First-principles data

When gaseous InF3(CO) (name: carbonyltrifluoroindium) is calculated with ωB97M-V//ωB97X-D3(BJ) (remark: the ion is at best metastable), the change in anion energy upon geometry optimization from the neutral structure is -1.40 eV.
When gaseous SnCl3(OSiH3) (name: trichloro(siloxo)tin) is calculated with ωB97M-V//ωB97X-D3(BJ), the change in anion energy upon geometry optimization from the neutral structure is -1.34 eV.